First-principles data

formula	method	plasmonic quality −ε1/ε2 at 555 nm	reflectance at 555 nm [%]	transmittance of daylight through a film 10 nm thick [%]	contrast of the reflectance between polarisations at 555 nm [points]
Heusler Li$_{2}$CaSn	r2SCAN+rVV10	0.00	44	28	0